At the GGA-PBEsol level, a Cd dopant on a Bi site (CdBi) in Bi3Zr4 [I-43d] (1 of 12 replaced) shows a substitution energy E_sub of 0.87 eV.
At the HSE06 level, S substituting for Se (site 2 of 3) in Ba2GeSe4 [P21/m] (1 in 16) (remark: doubtful: it includes the strain energy of another functional's geometry) shows a substitution energy E_sub of -0.02 eV.
At the rVV10 level, a Cu dopant on a Ta site (CuTa) (site 1 of 2) in 6R-TaS2 [R3m] (1 of 8 replaced) shows a substitution energy E_sub of 3.19 eV.
According to AM05, a Ta dopant on a Hf site (TaHf) in HfCu2P2 [P-3m1] (1 of 6 replaced) (remark: doubtful: it includes the strain energy of another functional's geometry) has a substitution energy E_sub of 1.92 eV.
According to r2SCAN+D3(BJ), Sc substituting for Sn in 4H-SnS2 [P63mc] (1 in 8) has a substitution energy E_sub of -2.51 eV.
According to GGA-PBEsol, a Ge dopant on a Pd site (GePd) in Pd2Ti [I4/mmm] (1 of 18 replaced) has a substitution energy E_sub of -0.78 eV.
According to r2SCAN+D3(BJ), a C dopant on a Zn site (CZn) in ZnTe [F-43m] (1 of 16 replaced) has a substitution energy E_sub of 5.73 eV.
At the GGA-PBEsol level, an In dopant on a Mg site (InMg) in GaPd2Mg [Fm-3m] (1 of 8 replaced) shows a substitution energy E_sub of 0.78 eV.
According to r²SCAN, an Au dopant on a Cu site (AuCu) in CuNi3CaB [P6/mmm] (1 of 6 replaced) has a substitution energy E_sub of -0.59 eV.
According to HSE06, an As dopant on an O site (AsO) in NbLiO2 [P63/mmc] (1 of 16 replaced) (remark: doubtful: it includes the strain energy of another functional's geometry) has a substitution energy E_sub of 7.19 eV.
At the PET-OMat-S (machine-learned potential) level, Al substituting for Be (next to 10 Be, 1 Ni and 3 Zn) in Be6NiZn [R-3m] (1 in 24) shows a substitution energy E_sub of 0.67 eV.
According to r²SCAN, Sn substituting for P (next to 1 Al and 3 Ga) in Ga7AlN6P2 [P3m1] (1 in 8) has a substitution energy E_sub of 2.81 eV.
At the HSE06 level, a Ru dopant on a Ti site (RuTi) in NiAs-type TiSe (1 of 18 replaced) shows a substitution energy E_sub of 2.60 eV.
At the SevenNet-l3i5 (machine-learned potential) level, a Ru dopant on a Co site (RuCo) (9-fold site) in Sn7Co5 [I4mm] (1 of 15 replaced) shows a substitution energy E_sub of -0.21 eV.
At the GGA-PBEsol level, a Pd dopant on a Cu site (PdCu) in Ga3Cu2Ca [P6/mmm] (1 of 12 replaced) shows a substitution energy E_sub of -1.03 eV.
At the r2SCAN+SOC level, Ti substituting for Sc (8-fold site) in Sc4Pt3Ag [R-3m] (1 in 16) (remark: doubtful: it includes the strain energy of another functional's geometry) shows a substitution energy E_sub of 0.87 eV.
At the GGA-PBEsol level, a Hg dopant on a Zn site (HgZn) (site 1 of 2) in Zn2CdS3 [R3m] (1 of 8 replaced) shows a substitution energy E_sub of 1.28 eV.
According to HSE06, a B dopant on a N site (BN) (next to 3 Hf and 3 Nb) in NbHfN2 [P-6m2] (1 of 24 replaced) has a substitution energy E_sub of 1.90 eV.
At the HSE06 level, a Be dopant on a Pd site (BePd) in In3Pd2 [P-3m1] (1 of 18 replaced) (remark: doubtful) shows a substitution energy E_sub of 2.27 eV.
At the HSE06 level, a Sn dopant on a Ge site (SnGe) in PtCaGe [P31m] (1 of 9 replaced) shows a substitution energy E_sub of -0.18 eV.
According to r2SCAN+D4, a Cl dopant on a Br site (ClBr) in CuAs7PS7Br [P21/c] (1 of 4 replaced) has a substitution energy E_sub of -0.27 eV.
According to r²SCAN, a H dopant on an O site (H_O) (5-fold site) in VLaO3 [Pnma] (1 of 24 replaced) (remark: not the ground state) has a substitution energy E_sub of 4.53 eV.
According to HSE06+D3(BJ), a Cl dopant on a S site (ClS) (site 1 of 8) in NbZrHf2S8 [P3m1] (1 of 32 replaced) (remark: doubtful: it includes the strain energy of another functional's geometry) has a substitution energy E_sub of 0.18 eV.
According to LDA, a Ta dopant on a Zr site (TaZr) in Bi2ZrHf3P2 [P3m1] (1 of 4 replaced) (remark: doubtful: it includes the strain energy of another functional's geometry) has a substitution energy E_sub of 1.62 eV.
At the r²SCAN level, an Al dopant on a Pt site (AlPt) in Ni3Pt [Cmmm] (1 of 8 replaced) shows a substitution energy E_sub of -1.28 eV.
At the rev-vdW-DF2 level, a Zn dopant on a Cd site (ZnCd) in Hg2CdMgSe4 [I-42m] (1 of 4 replaced) (remark: doubtful: it includes the strain energy of another functional's geometry) shows a substitution energy E_sub of -0.08 eV.
At the LDA level, a P dopant on a C site (PC) (site 1 of 2) in Ti2CN [P-1] (1 of 6 replaced) (remark: doubtful: it includes the strain energy of another functional's geometry) shows a substitution energy E_sub of 1.77 eV.
At the GAM level, a Ru dopant on an Ir site (Ru_Ir) in NiIrV6 [Pm-3] (1 of 4 replaced) shows a substitution energy E_sub of 0.67 eV.
According to HSE06, a Pd dopant on a Cu site (PdCu) (site 3 of 3) in AlCu4Ti3 [Pmm2] (1 of 16 replaced) has a substitution energy E_sub of -1.23 eV.
According to LDA, a Sn dopant on a Ge site (SnGe) in GeSi4 [I41/amd] (1 of 10 replaced) (remark: doubtful: it includes the strain energy of another functional's geometry) has a substitution energy E_sub of 0.47 eV.
At the HSE06 level, an As dopant on a Ga site (AsGa) in Ga2ZnO4 spinel (1 of 8 replaced) shows a substitution energy E_sub of 4.13 eV.
According to HSE06, Ga substituting for Si (next to 10 Ni) in CoNi7Si2Ge2 [Pm] (1 in 4) has a substitution energy E_sub of 0.63 eV.